Copper replacing tin in rutile SnO2 (No. 136) (charge 0, spin 3/2, about C2v symmetry, nucleus: Sn with 6 O at 2.05 to 2.08 Å, 3.69 Å from the atom with the most spin, mean of 4 alike) was studied in DD-PBE0 on HSE06 geometries (remark: the ground state is unsure; the isotropic part lacks core polarization), where its isotropic ¹¹⁹Sn hyperfine coupling constant A_iso equals 16.5 MHz and its ¹¹⁹Sn dipolar hyperfine coupling T (A∥ = a_iso + 2T) equals -1.63 MHz.